[PBEsol on HSE06 geometries] w-AlN, calcium–magnesium complex (CaAl–MgAl), charge 0, spin 1, about Cs symmetry, nucleus: Al with 4 N at 1.86 to 1.94 Å, 1.94 Å from the atom with the most spin (remark: the ground state is unsure): ²⁷Al quadrupolar coupling constant = 7.48 MHz, Voronoi spin population of the atom = 0.002 electrons